| Formula | Symmetry | System | Functional | Remark | Result |
|---|---|---|---|---|---|
| AlCo | Pm-3m, #221 | under [111] uniaxial tensile stress | RPBE | - | true tensile stress at 15% strain 24.0 GPa; true tensile stress at 17.5% strain 24.9 GPa; true tensile stress at 20% strain 25.5 GPa; true tensile stress at 22.5% strain 25.8 GPa; true tensile stress at 25% strain 25.9 GPa; true tensile stress at 27.5% strain 25.8 GPa |
| AlN | P63mc, #186 | ordered alloy with In on 1 of 8 Al sites, hexagonal wurtzite, P3m1-symmetric Al7InN8 cell with no net charge, stretched along [0001], free of lateral and shear stress | RPBE | - | true tensile stress at 1% strain 2.97 GPa; true tensile stress at 2.5% strain 7.53 GPa; true tensile stress at 5% strain 14.9 GPa; true tensile stress at 7.5% strain 21.7 GPa; true tensile stress at 10% strain 27.1 GPa; true tensile stress at 12.5% strain 29.9 GPa |
| Ru | P63/mmc, #194 | stretched along [0001] with all other stress components relaxed to a constant 4 GPa hydrostatic pressure, stress and strain in excess of their hydrostatic values | RPBE | past the first instability in r2SCAN | true tensile stress at 10% strain 41.0 GPa; true tensile stress at 12.5% strain 46.4 GPa; true tensile stress at 15% strain 49.2 GPa; true tensile stress at 17.5% strain 49.8 GPa; true tensile stress at 20% strain 49.5 GPa; true tensile stress at 22.5% strain 48.7 GPa |
| C | P63/mmc | graphitic structure, in tension along [0001], other stresses relaxed | rev-vdW-DF2 | - | true tensile stress at 15% strain 2.21 GPa; true tensile stress at 17.5% strain 2.20 GPa; true tensile stress at 20% strain 2.15 GPa; true tensile stress at 22.5% strain 2.07 GPa |
| Ge | Fd-3m, #227 | under [111] uniaxial tensile stress | DFT (PBEsol) | - | true tensile stress at 15% strain 13.2 GPa; true tensile stress at 17.5% strain 13.6 GPa; true tensile stress at 18.7% strain 13.7 GPa; true tensile stress at 20% strain 13.6 GPa; true tensile stress at 22.5% strain 13.3 GPa |
| CaF2 | Fm-3m, #225 | fluorite structure, uniaxial tension along [100], all other stress components relaxed | RPBE | past the first instability in r2SCAN | true tensile stress at 12.5% strain 14.2 GPa; true tensile stress at 15% strain 16.6 GPa; true tensile stress at 17.5% strain 18.9 GPa; true tensile stress at 20% strain 21.0 GPa; true tensile stress at 22.5% strain 23.0 GPa; true tensile stress at 25% strain 24.7 GPa |
| BN | P63/mmc | layered hexagonal structure, in tension along [0001], other stresses relaxed | r²SCAN+rVV10 | - | true tensile stress at 15% strain 2.20 GPa; true tensile stress at 17.5% strain 2.19 GPa; true tensile stress at 20% strain 2.13 GPa |
| TaN | P-6m2 | WC-type structure, in uniaxial strain normal to (0001), lateral lattice held | RPBE | - | true tensile stress at 1.2% strain 8.96 GPa; true tensile stress at 3% strain 21.2 GPa; true tensile stress at 6% strain 38.8 GPa; true tensile stress at 9% strain 53.5 GPa; true tensile stress at 12% strain 65.8 GPa |
| Ta | Im-3m, #229 | uniaxial tension along [100] superimposed on a constant hydrostatic tensile stress of 2 GPa, other stress components relaxed, stress and strain relative to the hydrostatic state | DFT (r2SCAN) | - | true tensile stress at 15% strain 12.9 GPa; true tensile stress at 16.4% strain 13.3 GPa; true tensile stress at 17.5% strain 13.1 GPa; true tensile stress at 18.1% strain 12.7 GPa; true tensile stress at 18.8% strain 12.3 GPa; true tensile stress at 20% strain 11.6 GPa |
| Mo | Im-3m, #229 | under [210] uniaxial tensile stress | RPBE | - | true tensile stress at 1% strain 2.96 GPa; true tensile stress at 2.5% strain 7.23 GPa; true tensile stress at 5% strain 13.7 GPa; true tensile stress at 7.5% strain 18.8 GPa; true tensile stress at 10% strain 22.5 GPa; true tensile stress at 11.2% strain 23.5 GPa |
| GaAs | F-43m | ordered alloy with P on 1 of 4 As sites, neutral Ga4As3P cell of symmetry P-43m, in tension along [111], other stresses relaxed | DFT (r2SCAN) | - | true tensile stress at 1% strain 1.49 GPa; true tensile stress at 2.5% strain 3.62 GPa; true tensile stress at 5% strain 6.85 GPa; true tensile stress at 7.5% strain 9.62 GPa; true tensile stress at 10% strain 11.8 GPa; true tensile stress at 12.5% strain 13.3 GPa |
| InP | F-43m | under a constant hydrostatic tension of 2 GPa, in tension along [100], other stresses relaxed, stress and strain counted from the hydrostatic state | RPBE | - | true tensile stress at 30% strain 13.7 GPa; true tensile stress at 32.5% strain 13.9 GPa; true tensile stress at 35% strain 13.9 GPa; true tensile stress at 37.5% strain 13.8 GPa; true tensile stress at 40% strain 13.6 GPa |
| Al2O3 | R-3c | corundum-type structure, in tension along [2-1-10], other stresses relaxed | DFT (PBEsol) | past the first instability in r2SCAN | true tensile stress at 15% strain 39.3 GPa; true tensile stress at 17.5% strain 38.6 GPa |
| Al | Fm-3m | in tension along [221], other stresses relaxed | RPBE | - | true tensile stress at 15% strain 5.16 GPa; true tensile stress at 17.5% strain 4.57 GPa |
| LiNbO3 | R3c, #161 | LiNbO3-type, uniaxial tension along [0001], other stress components relaxed | DFT (PBEsol) | - | true tensile stress at 1% strain 1.98 GPa; true tensile stress at 2.5% strain 4.87 GPa; true tensile stress at 5% strain 9.50 GPa; true tensile stress at 7.5% strain 13.8 GPa; true tensile stress at 10% strain 17.6 GPa |
| CW | P-6m2, #187 | WC-type, uniaxial tension along [10-10], other stress components relaxed | DFT (r2SCAN) | - | true tensile stress at 15% strain 68.6 GPa; true tensile stress at 17.5% strain 73.9 GPa; true tensile stress at 20% strain 77.2 GPa; true tensile stress at 22.5% strain 78.3 GPa; true tensile stress at 25% strain 77.6 GPa; true tensile stress at 27.5% strain 74.8 GPa |
| NiSi | Pnma, #62 | MnP structure with b < a < c, under uniaxial tensile stress in the [001] direction | DFT (PBEsol) | not well converged with the k-mesh, so an early peak may not be real | true tensile stress at 6.2% strain 6.38 GPa; true tensile stress at 7.5% strain 7.70 GPa; true tensile stress at 10% strain 10.9 GPa |
| Rh | Fm-3m | under a constant hydrostatic tension of 2 GPa, in tension along [111], other stresses relaxed, stress and strain counted from the hydrostatic state | DFT (r2SCAN) | run without spin, though a magnetic state lies lower at the highest stress | true tensile stress at 1% strain 4.50 GPa; true tensile stress at 2.5% strain 10.7 GPa; true tensile stress at 5% strain 19.3 GPa; true tensile stress at 7.5% strain 26.0 GPa |
| Cu | Fm-3m, #225 | uniaxial tension along [100] superimposed on a constant hydrostatic tensile stress of 2 GPa, other stress components relaxed, stress and strain relative to the hydrostatic state | DFT (PBEsol) | past the first instability in r2SCAN | true tensile stress at 12.5% strain 13.3 GPa; true tensile stress at 15% strain 16.0 GPa; true tensile stress at 17.5% strain 18.5 GPa; true tensile stress at 20% strain 20.8 GPa; true tensile stress at 22.5% strain 22.6 GPa; true tensile stress at 25% strain 24.2 GPa |
| MoSi2 | I4/mmm | C11b structure, under a constant hydrostatic tension of 2 GPa, in tension along [001], other stresses relaxed, stress and strain counted from the hydrostatic state | RPBE | past the first instability in r2SCAN | true tensile stress at 10% strain 26.7 GPa; true tensile stress at 12.5% strain 29.5 GPa; true tensile stress at 15% strain 31.1 GPa; true tensile stress at 17.5% strain 31.7 GPa; true tensile stress at 20% strain 31.3 GPa; true tensile stress at 22.5% strain 30.2 GPa |
| Si | Fd-3m, #227 | ordered alloy with Pb on 1 of 16 Si sites, charge-neutral Si15Pb cell with F-43m symmetry, under [111] uniaxial tensile stress, remaining stresses zero | DFT (r2SCAN) | - | true tensile stress at 1% strain 1.73 GPa; true tensile stress at 2.5% strain 4.23 GPa; true tensile stress at 5% strain 8.12 GPa; true tensile stress at 7.5% strain 11.6 GPa; true tensile stress at 10% strain 14.5 GPa; true tensile stress at 12.5% strain 16.7 GPa |
| Ni | Fm-3m, #225 | under [110] uniaxial tensile stress | DFT (PBEsol) | - | true tensile stress at 10% strain 11.3 GPa; true tensile stress at 12.5% strain 9.56 GPa |
| CSi | F-43m, #216 | under [111] uniaxial tensile stress | DFT (r2SCAN) | - | true tensile stress at 15% strain 48.3 GPa; true tensile stress at 17.5% strain 46.6 GPa |
| NTi | Fm-3m, #225 | under [111] uniaxial tensile stress | DFT (PBEsol) | past the first instability in r2SCAN | true tensile stress at 47.5% strain 106.5 GPa |
| TiAl | P4/mmm | L10 structure, in tension along [001], other stresses relaxed | DFT (PBEsol) | past the first instability in r2SCAN | true tensile stress at 35% strain 29.8 GPa; true tensile stress at 37.5% strain 29.8 GPa; true tensile stress at 40% strain 29.6 GPa; true tensile stress at 42.5% strain 29.2 GPa |
| La2O3 | P-3m1, #164 | A-type structure, in tension along [0001], other stresses relaxed | DFT (PBEsol) | - | true tensile stress at 1% strain 0.92 GPa; true tensile stress at 2.5% strain 2.32 GPa; true tensile stress at 5% strain 4.70 GPa; true tensile stress at 7.5% strain 7.03 GPa; true tensile stress at 10% strain 9.18 GPa; true tensile stress at 12.5% strain 10.9 GPa |
| W | Im-3m, #229 | uniaxial tension along [100] superimposed on a constant hydrostatic tensile stress of 2 GPa, other stress components relaxed, stress and strain relative to the hydrostatic state | DFT (PBEsol) | - | true tensile stress at 15% strain 29.4 GPa; true tensile stress at 16.2% strain 29.0 GPa; true tensile stress at 17.5% strain 27.8 GPa |
| GaN | P63mc, #186 | B4 phase, fixed isotropic pressure 4 GPa, tensile axis [2-1-10], all other stresses relaxed, hydrostatic state as the reference for stress and strain | RPBE | - | true tensile stress at 1% strain 2.70 GPa; true tensile stress at 2.5% strain 6.52 GPa; true tensile stress at 5% strain 12.4 GPa; true tensile stress at 7.5% strain 17.5 GPa; true tensile stress at 10% strain 22.0 GPa; true tensile stress at 12.5% strain 25.8 GPa |
| Pt2Si | I4/mmm, #139 | under [110] uniaxial tensile stress | RPBE | - | true tensile stress at 1% strain 2.85 GPa; true tensile stress at 1.38% strain 3.90 GPa; true tensile stress at 1.75% strain 4.77 GPa; true tensile stress at 2.1% strain 5.16 GPa; true tensile stress at 2.3% strain 5.10 GPa; true tensile stress at 2.5% strain 4.72 GPa |
| Si2W | I4/mmm, #139 | C11b structure, uniaxial tension along [001], all other stress components relaxed | DFT (r2SCAN) | past the first instability in r2SCAN | true tensile stress at 10% strain 34.3 GPa; true tensile stress at 12.5% strain 37.4 GPa; true tensile stress at 15% strain 38.8 GPa; true tensile stress at 17.5% strain 39.2 GPa; true tensile stress at 20% strain 38.1 GPa |
| LiTaO3 | R3c | LiNbO3-type structure, in tension along [10-1-1], other stresses relaxed | DFT (r2SCAN) | - | true tensile stress at 1% strain 2.40 GPa; true tensile stress at 2.5% strain 5.44 GPa; true tensile stress at 5% strain 8.88 GPa; true tensile stress at 6.2% strain 9.90 GPa; true tensile stress at 7.5% strain 10.5 GPa; true tensile stress at 8.8% strain 10.6 GPa |
| O2Si | P3121, #152 | α-quartz type, under purely uniaxial tensile stress along [2-1-10] | DFT (r2SCAN) | - | true tensile stress at 15% strain 18.2 GPa; true tensile stress at 17.5% strain 22.1 GPa; true tensile stress at 20% strain 26.0 GPa; true tensile stress at 22.5% strain 30.0 GPa; true tensile stress at 25% strain 33.9 GPa; true tensile stress at 27.5% strain 37.6 GPa |